Simulation summary

Task: estimate the ωB97M-V//ωB97X-D3(BJ) result for the product complex of the gas-phase protolysis CoCp2 + HI → CoCpI + CpH (doublet) (remark: not checked against measurements).
Answer: enthalpy relative to the separated reactants at 298 K -43.9 kJ/mol

Q: What does PW6B95-D3(BJ)//ωB97X-D3(BJ) give for the post-reactive complex for TaF$_5$ + Si$_2$H$_6$ → TaHF$_4$ + SiH$_3$SiH$_2$F (ligand exchange, gas phase) (S = 0) (remark: not checked against measurements)?
A: The enthalpy relative to the separated reactants at 298 K is 20.0 kJ/mol.

Task: estimate the PW6B95-D3(BJ)//ωB97X-D3(BJ) result for the reactant complex of the gas-phase ligand exchange Co(tmeda)Cl2 + AlH3 → CoH(tmeda)Cl + AlH2Cl (quartet; tmeda: tetramethylethylenediamine) (remark: not checked against measurements).
Answer: enthalpy relative to the separated reactants at 298 K -99.3 kJ/mol

Task: estimate the PBE0-D3(BJ)//ωB97X-D3(BJ) result for the gas-phase InF3···SiH2Cl2 adduct formed prior to ligand exchange to InClF2 and SiH2ClF (spin-zero state) (remark: not checked against measurements).
Answer: enthalpy relative to the separated reactants at 298 K -56.8 kJ/mol